Calculated properties

[r2SCAN with independent particles and HSE06's gap] AgAlTe2 (space group I-42d): polarization anisotropy of the absorption onset = 0.18 eV, high-frequency dielectric constant ε∞ in the independent-particle approximation = 7.29
[r2SCAN+rVV10 with independent particles and HSE06's gap] KCuS (space group Pnma), gap: HSE06, wavelength: 589, thickness: 500: polarization anisotropy of the absorption onset = 0.77 eV, absorption coefficient at 589 nm = 0.00 per μm, theoretical maximum solar cell efficiency for a film 500 nm thick = 4.8 %, high-frequency dielectric constant ε∞ in the independent-particle approximation = 3.78, Abbe number Vd = 8.3
[r2SCAN+U with independent particles and r2SCAN+U's gap] Sr2Ti6O13 (space group C2/m): polarization anisotropy of the absorption onset = 0.29 eV, high-frequency dielectric constant ε∞ in the independent-particle approximation = 7.47, absorption coefficient at 589 nm = 4.50 per μm, theoretical maximum solar cell efficiency for a film 50 nm thick = 11.9 %